According to MGGAC, CaMoAsO₆ [P312] (constrained to the BaMoAsO₆ lattice) has a computed electronic band gap of 0.00 eV.

At the DFT (r2SCAN) level, PtSi₄C₄Sn [P3m1] (biaxially strained by +1% in the (112̄0) plane) shows an electronic density of states near the Fermi level (within about 0.2 eV) of 0.134 states/eV per atom, an elastic strain energy of 3.110 meV per atom and a mean in-plane stress σ_∥ (positive = tensile) of 4.020 GPa.